hexagonal antiperovskite Ba3SbN(10-10) surface by r2SCAN+rVV10 -> surface energy γ 0.6 J m⁻²
Ba2RhTaO6(001) surface [#123] by r²SCAN -> surface energy γ 1.3 J m⁻²
BaIr2Ga2(001) surface [#139] by GGA-PBE -> surface energy γ 0.8 J m⁻²
Ac2TlIn(110) surface [#221] by r2SCAN+rVV10 -> surface energy γ 0.9 J m⁻²
Pb5Sn4Te10(20-3) surface [#12] by r²SCAN -> surface energy γ 0.3 J m⁻²
SrNi2As2(001) surface [#139], NM calculation by r²SCAN -> surface energy γ 0.9 J m⁻²
β-nickel monosulfide(10-11) surface, NM calculation by GGA-PBE (remark: perhaps lowered by a distortion) -> surface energy γ 0.5 J m⁻²
PdTl2(211) surface [#140] by GGA-PBE -> surface energy γ 0.4 J m⁻²